Computed values

crystal; case; functional; remark; IR intensity per cell with the field normal to the surface [km/mol]
hydroxylated α-cristobalite SiO2(101) (single silanols, 4.9 OH/nm²); "band of the antisymmetric deformation of CH3 bonded to N (the higher in wavenumber of 2 such; one mode per cell) at the reacting site before the step O-Hf(NEtMe)(OH)2* + H2O → O-Hf(OH)3* + HNEtMe (earlier: Hf(NEtMe)4 binds at O-H and loses NEtMe as HNEtMe, then H2O replaces the grafted group's NEtMe with OH, releasing HNEtMe (twice)), 1.6 nm² supercell"; DFT-PBEsol; not checked against measurements; 7.3